DFT results

Calculations on Sb segregated at the Σ3 (111)[11̄0] symmetric tilt grain boundary in fcc Cu (solute coverage of one atom per 0.66 nm²) with DFT (PBEsol) (remark: only its sign in r2SCAN was checked against measurements) yield an effect of solute on work of separation, per solute atom, Rice-Wang (positive = cohesion-enhancing, negative = embrittling), ground-state solute site on either fracture surface of -1.81 eV. Calculations on Au segregant at the Σ3 (112)[11̄0] STGB in bcc Mo (solute coverage of one atom per 0.73 nm²) with r2SCAN meta-GGA (remark: only its sign was checked against measurements) yield a Rice-Wang embrittlement energy per solute atom, signed negative for embrittlers and positive for cohesion enhancers, solute not redistributed after cleavage of -1.32 eV and a W_sep(segregated) − W_sep(clean), as-cleaved solute position of -0.29 J m⁻².